Computed values

compound; space group; system; theory; surface energy σ [J m⁻²]
NiZnSb; F-43m; (110) surface, no spin; r²SCAN; 1.1
hexagonal WAl5(21-30) surface; P6322; -; r²SCAN; 1.7
orthorhombic Nb4V2Si5(001) surface; Ibam; -; r²SCAN; 2.3
tetragonal zircon bismuth vanadium tetraoxide(100) surface; -; -; r²SCAN; 0.4